Computed values

amorphous In-Ga-Zn-O (In:Ga:Zn = 1:4:1), Ga atom (bonded to 5 O; 3.44 Å from the defect) at an O vacancy (charge 0; the missing O was bonded to 1 In, 1 Ga and 1 Zn; nearest metals In at 2.3 Å, Zn at 2.3 Å, Ga at 2.6 Å, Ga at 2.6 Å and Zn at 3.2 Å)
functional: r²SCAN
remark: such values missed their lab check; a learned potential made the glass; it may ionize in a larger cell; includes a lasting rearrangement of the glass
C_Q(⁷¹Ga): -17.4 MHz
EFG asymmetry parameter η: 0.80

a-In-Ga-O (cation ratio In:Ga = 1:2), Ga atom (bonded to 5 O; 3.30 Å from the defect) at an O vacancy (charge +2; the missing O was bonded to 2 In and 1 Ga; nearest metals Ga at 2.0 Å, In at 2.1 Å, In at 2.5 Å, In at 3.0 Å and In at 3.2 Å)
functional: HSE06 on r2SCAN geometries
remark: such values missed their lab check; a learned potential made the glass
C_Q(⁷¹Ga): 16.4 MHz

a-Ga-Zn-O (cation ratio Ga:Zn = 1:2), Ga atom (neighbours O at 1.80, 1.86 and 1.89 Å; H at 1.61 Å; nearest metal Zn at 2.52 Å; 1.61 Å from the defect) at an O vacancy holding one H (charge +1; as H on metal; the missing O was bonded to 2 Ga and 1 Zn; nearest metals Ga at 2.1 Å, Zn at 2.3 Å, Ga at 2.4 Å, Ga at 3.0 Å and Zn at 3.2 Å)
functional: LAK on r2SCAN geometries
remark: such values missed their lab check; a learned potential made the glass; includes a lasting rearrangement of the glass
C_Q(⁷¹Ga): 19.5 MHz
EFG asymmetry parameter η: 0.70

a-Ga-Zn-O (cation ratio Ga:Zn = 1:5), Ga atom (bonded to 4 O at 1.82 to 1.91 Å), sample 5, generated by quenching, no defect introduced
functional: LAK on r2SCAN geometries
remark: such values missed their lab check; a learned potential made the glass
C_Q(⁷¹Ga): -16.5 MHz

amorphous Ga-Zn oxide (Ga:Zn = 2:1), Ga atom (bonded to 4 O; 3.48 Å from the defect) at an O vacancy (charge +2; the missing O was bonded to 2 Ga and 2 Zn; nearest metals Ga at 2.1 Å, Zn at 2.2 Å, Ga at 2.4 Å, Ga at 3.5 Å and Zn at 3.5 Å)
functional: LAK on r2SCAN geometries
remark: such values missed their lab check; a learned potential made the glass; includes a lasting rearrangement of the glass
C_Q(⁷¹Ga): 13.5 MHz

a-In-Ga-O (cation ratio In:Ga = 1:5), Ga atom (bonded to 4 O at 1.82 to 1.86 Å), sample 5, generated by quenching, no defect introduced
functional: LAK on r2SCAN geometries
remark: such values missed their lab check; a learned potential made the glass
C_Q(⁷¹Ga): -17.4 MHz

amorphous In-Ga-Zn-O (In:Ga:Zn = 3:1:1), Ga atom (bonded to 4 O; 3.20 Å from the defect) at interstitial H (charge -1; as H on metal; nearest metals In at 1.9 Å, In at 1.9 Å, Ga at 3.2 Å, Ga at 3.3 Å and Ga at 3.3 Å)
functional: r²SCAN
remark: such values missed their lab check; a learned potential made the glass; usually not the lowest form at this charge
C_Q(⁷¹Ga): -18.8 MHz
EFG asymmetry parameter η: 0.71

a-Ga-Zn-O (cation ratio Ga:Zn = 1:1), Ga atom (bonded to 5 O at 1.81 to 2.03 Å), sample 3, generated by quenching, no defect introduced
functional: r2SCAN with semicore states
remark: such values missed their lab check; a learned potential made the glass
C_Q(⁷¹Ga): -19.6 MHz

amorphous In-Ga-Zn-O (In:Ga:Zn = 1:2:1), Ga atom (bonded to 4 O; 2.97 Å from the defect) at an O vacancy (charge 0; the missing O was bonded to 2 Ga and 1 Zn; nearest metals Ga at 1.6 Å, Ga at 1.9 Å, Zn at 2.6 Å, Ga at 3.0 Å and Ga at 3.1 Å)
functional: HSE06 on r2SCAN geometries
remark: such values missed their lab check; a learned potential made the glass; the sign means little, as η is near 1
C_Q(⁷¹Ga): 9.6 MHz

amorphous In-Ga-Zn oxide (In:Ga:Zn = 1:1:2), Ga atom (bonded to 4 O; 3.34 Å from the defect) at an O vacancy (charge +2; the missing O was bonded to 4 Zn; nearest metals Zn at 2.2 Å, Zn at 2.5 Å, Zn at 2.6 Å, Ga at 3.3 Å and Ga at 3.6 Å)
functional: HSE06 on r2SCAN geometries
remark: such values missed their lab check; a learned potential made the glass
C_Q(⁷¹Ga): 19.3 MHz

amorphous InGaZnO4 (a-InGaZnO4), Ga atom (bonded to 5 O; 3.01 Å from the defect) at an O vacancy with one H 2.3 Å away (charge -1; as H on metal; the missing O was bonded to 1 In and 2 Ga; the metals nearest to the vacant site are Ga at 1.5 Å, Zn at 1.6 Å, Zn at 2.3 Å, Ga at 2.5 Å and Ga at 3.0 Å)
functional: r²SCAN
remark: such values missed their lab check; a learned potential made the glass; metals trap two of the electrons, and in HSE06 such forms are almost never as stable as charge +1
C_Q(⁷¹Ga): 14.0 MHz
EFG asymmetry parameter η: 0.34

a-Ga-Zn-O (cation ratio Ga:Zn = 5:1), Ga atom (bonded to 6 O at 1.89 to 2.13 Å), sample 7, generated by quenching, no defect introduced
functional: r2SCAN with semicore states
remark: such values missed their lab check; a learned potential made the glass
C_Q(⁷¹Ga): -23.5 MHz

amorphous Ga2O3 (a-Ga2O3), Ga atom (bonded to 5 O at 1.88 to 1.97 Å), sample 7, generated by quenching, no defect introduced
functional: LAK on r2SCAN geometries
remark: such values missed their lab check; a learned potential made the glass
C_Q(⁷¹Ga): 13.4 MHz

amorphous In-Ga-Zn-O (In:Ga:Zn = 2:1:1), Ga atom (bonded to 4 O; 1.80 Å from the defect) at an O vacancy (charge +2; the missing O was bonded to 2 Ga and 1 Zn; nearest metals Ga at 1.8 Å, Zn at 1.9 Å, Ga at 2.7 Å, Ga at 2.7 Å and Ga at 3.4 Å)
functional: HSE06 on r2SCAN geometries
remark: such values missed their lab check; a learned potential made the glass
C_Q(⁷¹Ga): 25.0 MHz

a-In-Ga-O (cation ratio In:Ga = 3:1), Ga atom (bonded to 5 O at 1.90 to 2.10 Å), sample 8, generated by quenching, no defect introduced
functional: r2SCAN with semicore states
remark: such values missed their lab check; a learned potential made the glass
C_Q(⁷¹Ga): 18.9 MHz

a-In-Ga-O (cation ratio In:Ga = 1:1), Ga atom (bonded to 4 O; 2.84 Å from the defect) at interstitial H (charge -1; as H on metal; nearest metals In at 1.7 Å, Ga at 2.7 Å, In at 2.8 Å, Ga at 2.8 Å and Ga at 3.4 Å)
functional: HSE06 on r2SCAN geometries
remark: such values missed their lab check; a learned potential made the glass; usually not the lowest form at this charge
C_Q(⁷¹Ga): -13.2 MHz

a-In-Ga-O (cation ratio In:Ga = 2:1), Ga atom (bonded to 5 O at 1.87 to 2.13 Å), sample 6, generated by quenching, no defect introduced
functional: r2SCAN with semicore states
remark: such values missed their lab check; a learned potential made the glass; the sign means little, as η is near 1
C_Q(⁷¹Ga): -19.6 MHz

amorphous In-Ga-Zn-O (In:Ga:Zn = 1:1:4), Ga atom (bonded to 4 O at 1.79 to 1.94 Å), sample 6, generated by quenching, no defect introduced
functional: LAK on r2SCAN geometries
remark: such values missed their lab check; a learned potential made the glass
C_Q(⁷¹Ga): -29.0 MHz

amorphous In-Ga-Zn oxide (In:Ga:Zn = 2:3:1), Ga atom (bonded to 5 O; 2.46 Å from the defect) at interstitial H (charge +1; as a hydroxyl; nearest metals Ga at 2.4 Å, Ga at 2.5 Å, Ga at 3.2 Å, Ga at 3.2 Å and In at 3.5 Å)
functional: r²SCAN
remark: such values missed their lab check; a learned potential made the glass; includes a lasting rearrangement of the glass; the sign means little, as η is near 1
C_Q(⁷¹Ga): -15.8 MHz
EFG asymmetry parameter η: 0.94

amorphous In-Ga-Zn-O (In:Ga:Zn = 3:2:1), Ga atom (neighbours O at 1.82, 1.83, 1.90 and 1.97 Å; nearest metal Ga at 2.82 Å; 1.86 Å from the defect) at an O vacancy (charge +2; the missing O was bonded to 1 In and 2 Ga; nearest metals Ga at 1.9 Å, Ga at 2.1 Å, In at 2.1 Å, In at 3.3 Å and Ga at 3.5 Å)
functional: r²SCAN
remark: such values missed their lab check; a learned potential made the glass; includes a lasting rearrangement of the glass
C_Q(⁷¹Ga): 24.3 MHz
EFG asymmetry parameter η: 0.33

amorphous In-Ga-Zn oxide (In:Ga:Zn = 1:3:2), Ga atom (neighbours O at 1.82, 1.86 and 1.90 Å; H at 1.60 Å; nearest metal In at 2.97 Å; 1.6 Å from the defect) at an O vacancy holding one H (charge -1; as H on metal; the missing O was bonded to 2 In, 1 Ga and 1 Zn; nearest metals Ga at 2.1 Å, In at 2.2 Å, Zn at 2.2 Å, In at 2.4 Å and Zn at 3.2 Å)
functional: r²SCAN
remark: such values missed their lab check; a learned potential made the glass; it may ionize in a larger cell; metals trap two of the electrons, and in HSE06 such forms are almost never as stable as charge +1
C_Q(⁷¹Ga): -17.6 MHz
EFG asymmetry parameter η: 0.56

amorphous In-Ga-Zn-O (In:Ga:Zn = 4:1:1), Ga atom (bonded to 4 O; 2.97 Å from the defect) at interstitial H (charge -1; as H on metal; nearest metals Zn at 1.6 Å, In at 1.9 Å, Ga at 2.8 Å, In at 2.9 Å and Ga at 3.0 Å)
functional: HSE06 on r2SCAN geometries
remark: such values missed their lab check; a learned potential made the glass; usually not the lowest form at this charge; includes a lasting rearrangement of the glass; the sign means little, as η is near 1
C_Q(⁷¹Ga): 16.4 MHz